Computed values

| Formula | Space group | System | Theory | Work function [eV] |
|---|---|---|---|---|
| L12 TiZn3 | Pm-3m | (111) surface, 8.9 Å film | PBEsol | 4.14 |